Computed values

Compound & Space group & System & Method & Computed band-gap energy [eV] \\
\hline
SrTeO$_{4}$(100) & Pbcn & 8.4 Å thick layer & hybrid DFT (HSE06) & 3.2 \\